| formula | space group | system | theory | computed band gap [eV] |
|---|---|---|---|---|
| CrAgLiO$_4$ | I-4 | +3.6% uniaxial strain along [001], other dimensions held | GW (G₀W₀@HSE06) | 4.77 |